Benchmark for KFe3(SO4)2(OH)6 (R-3m)

### Curie-Weiss temperature
| source | value | notes |
|---|---|---|
| r2SCAN+U | -445 K | calculated |
| lab | -828 K | jarosite, DC magnetic susceptibility |
| lab | -800 K | jarosite |

### Density
| source | value | notes |
|---|---|---|
| r2SCAN+U | 3.12 g/cm³ | calculated |
| lab | 3 g/cm³ | jarosite |
| lab | 3.09 g/cm³ | jarosite |
| lab | 3.127 g/cm³ | jarosite, X-ray cell |